{"compound": "V2MnCoSb2", "space_group": "R3m", "system": "(11-20)-oriented surface, thickness t = 8.3 Å", "method": "DFT (LDA)", "remark": "doubtful: it includes the strain energy of another functional's geometry", "E_surf [J/m2]": 2.18}
{"compound": "CoNi", "space_group": "R-3m", "system": "(11-20)-oriented surface, thickness t = 4.9 Å", "method": "DFT (LDA)", "WF [eV]": 4.54}
{"compound": "C2Si", "space_group": "P3m1", "system": "(11-20)-oriented surface, thickness t = 5.9 Å", "method": "DFT (r2SCAN)", "E_vac − E_CBM [eV]": 4.62}
{"compound": "corundum-type indium sulphide", "system": "(10-11)-oriented surface, thickness t = 11.0 Å", "method": "PW91", "ionization potential (IP) [eV]": 6.38}
{"compound": "GeCSi6", "space_group": "Pm", "method": "GFN1-xTB (tight binding)", "volume per atom [Å³ per atom]": 19.0}
{"compound": "Sb2Te3 (antimony tritelluride)", "space_group": "R-3m", "system": "two-dimensional crystal, 2-layer-thick film", "method": "r²SCAN+rVV10", "E_vac − E_CBM [eV]": 4.21}
{"compound": "zinc-blende GaAs", "space_group": "F-43m", "system": "(110) surface, 16.0 Å film", "measured": "ionisation energy = 5.47 eV (single crystal, (110) face, cleaved surface, photoelectric yield spectra)", "method": "HSE06@PBE", "ionization potential (IP) [eV]": 5.25}
{"compound": "Ga2Al2P3As", "space_group": "Pmm2", "method": "revPBE+SOC", "calculated E_gap [eV]": 1.45}
{"compound": "InGaAl2O6", "space_group": "Cm", "system": "neutral Al vacancy (6-fold site), 30-atom cell, from the pure elements", "method": "PW91", "remark": "doubtful: it includes the strain energy of another functional's geometry", "defect formation enthalpy ΔHf [eV]": 12.08}
{"compound": "dhcp palladium", "system": "(10-10)-oriented surface, thickness t = 9.5 Å", "method": "DFT-PBEsol", "DOS within ~0.2 eV of EF [states/eV per atom]": 2.147}
{"compound": "CrSb2 (chromium diantimonide)", "space_group": "Pnnm", "system": "(001)-oriented surface, thickness t = 4.7 Å", "method": "DFT-PBE", "remark": "doubtful: it includes the strain energy of another functional's geometry", "E_surf [J/m2]": 0.64}
{"compound": "GeBi2Te4", "system": "neutral tellurium-on-bismuth antisite in a sheet, 28-atom simulation cell, biaxially strained in-plane by +1%, relative to the pure elements", "method": "PET-OMat-S (machine-learned potential)", "defect formation enthalpy ΔHf [eV]": 1.06}
{"compound": "Pt2Sn3", "space_group": "P63/mmc", "system": "(0001)-oriented surface, thickness t = 6.5 Å", "method": "PW91", "remark": "doubtful: it includes the strain energy of another functional's geometry", "E_surf [J/m2]": 0.67}
{"compound": "Ti3MoN2", "space_group": "Imm2", "system": "neutral B interstitial, under -3% of biaxial strain in the (001) plane ({001} on the underlying tetragonal axes), 30-atom cell", "method": "DFT (LDA)", "DOS within ~0.4 eV of EF [states/eV per atom]": 0.599}
{"compound": "InF3", "space_group": "R-3c", "system": "Sn substituting for In, 1 in 8", "method": "SevenNet-0 (machine-learned potential)", "energy of substitution [eV]": 0.11}
{"compound": "Na3In", "space_group": "Fm-3m", "method": "PET-OMat-S (machine-learned potential)", "polycrystalline shear modulus in the Voigt-Reuss-Hill approximation [GPa]": 4.47, "VRH-averaged elastic modulus E [GPa]": 12.07, "mixing energy relative to Na and In in the Im-3m structure [meV per atom]": -69.96, "Hill-averaged Poisson ratio": 0.348}